{"compound": "monoclinic HfO2", "system": "F-on-O substitution next to a Sn-on-Hf substitution, charge 0, spin 1/2, on the O site with 3 Hf at a mean 2.08 Å, about C1 symmetry, nucleus: F with 2 Hf at 2.08 to 2.21 Å and 1 Sn at 2.34 Å, part of the defect, 2.34 Å from the atom with the most spin", "method": "HSE06", "remark": "this charge is never the stable one", "Voronoi atomic spin population ρ [electrons]": 0.056, "s-projected spin magnetization within the atom's PAW sphere [electrons]": 0.005, "p contribution to the site's PAW-sphere spin magnetisation [electrons]": 0.023}
{"compound": "Ge", "system": "substitutional Hg impurity, at the measured lattice, charge -1, spin 1/2, about Cs symmetry, nucleus: Hg with 4 Ge at 2.50 to 2.59 Å, part of the defect, 2.59 Å from the atom with the most spin", "method": "PBEsol on HSE06 geometries", "remark": "probably depends on the cell's size; sensitive to the k-mesh", "Voronoi atomic spin population ρ [electrons]": 0.071}
{"compound": "Si", "system": "substitutional Sn impurity next to the Cr interstitial, charge +1, spin 5/2, about C2v symmetry, nucleus: Si with 4 Si at 2.33 to 2.42 Å and 1 Cr at 2.48 Å, 2.48 Å from the atom with the most spin, mean of 2 alike", "method": "HSE06", "Voronoi atomic spin population ρ [electrons]": 0.091, "s-projected spin magnetization within the atom's PAW sphere [electrons]": -0.004, "p contribution to the site's PAW-sphere spin magnetisation [electrons]": 0.017, "d-orbital spin population in the atom's PAW sphere [electrons]": 0.009}
{"compound": "ordered Hf0.5Zr0.5O2", "space_group": "No. 7", "system": "Ti-on-Hf substitution next to an Y-on-Zr substitution, polar orthorhombic phase, Hf and Zr in alternate (001) planes, charge 0, spin 1/2, about C1 symmetry, nucleus: Zr with 7 O at 1.98 to 2.29 Å, 3.15 Å from the atom with the most spin", "method": "HSE06", "remark": "a lower, rearranged state exists", "Voronoi atomic spin population ρ [electrons]": -0.006, "s-projected spin magnetization within the atom's PAW sphere [electrons]": -0.001, "d-orbital spin population in the atom's PAW sphere [electrons]": -0.004}
{"compound": "monoclinic ZrO2", "space_group": "P21/c", "system": "Y on Zr's site, charge +1, spin 1, about C1 symmetry, nucleus: Zr with 7 O at 2.09 to 2.17 Å, 2.17 Å from the atom with the most spin", "method": "DD-PBE0 on HSE06 geometries", "remark": "a lower, rearranged state exists", "Voronoi atomic spin population ρ [electrons]": -0.033}
{"compound": "AlN", "system": "Zr-on-Al substitution next to the H interstitial, charge -1, spin 1/2, about Cs symmetry, nucleus: Al with 4 N at 1.81 to 1.90 Å, 3.23 Å from the atom with the most spin, mean of 2 alike", "method": "HSE06", "Voronoi atomic spin population ρ [electrons]": 0.012, "s-projected spin magnetization within the atom's PAW sphere [electrons]": 0.006, "p contribution to the site's PAW-sphere spin magnetisation [electrons]": 0.006, "d-orbital spin population in the atom's PAW sphere [electrons]": 0.001}
{"compound": "4H-SiC", "space_group": "P63mc", "system": "Si on C's site next to Ti on Si's site, 4H polytype, charge -1, spin 1/2, on the quasi-cubic site of C and the quasi-cubic site of Si, about Cs symmetry, nucleus: Si with 4 C at 1.83 to 1.90 Å, 3.23 Å from the atom with the most spin, mean of 2 alike", "method": "DD-PBE0 on HSE06 geometries", "Voronoi atomic spin population ρ [electrons]": 0.008}
{"compound": "HfSiO4", "space_group": "I41/amd", "system": "P on Si's site next to P on Si's site, charge +1, spin 1/2, about C1 symmetry, nucleus: P with 4 O at 1.60 to 1.68 Å, part of the defect and with the most spin", "method": "DD-PBE0 on HSE06 geometries", "remark": "this charge is never the stable one", "Voronoi atomic spin population ρ [electrons]": 0.481}